When a Si atom (bonded to 3 N at 1.75 to 1.79 Å and 1 Si at 2.42 Å; 1.5 Å from the defect's centre; 0.5 Å into the amorphous Si3N4 from the interface) at an O vacancy (charge -1; spin moment 1 μB; 0.3 Å into the amorphous Si3N4 from the interface) in a stack of SiO2 on Si3N4 is calculated with PBEsol ΔSCF on HSE06 geometries (remark: atoms' shifts narrowly missed their lab check; one small model of the interface; the mean of any spin-split line; the carrier is trapped on other atoms nearby; the frozen core made Si's shifts 12% too large in test molecules), the core-level shift (CLS) of Si 2p from its mean binding energy inside the pristine (defect-free) amorphous Si3N4 is -0.51 eV.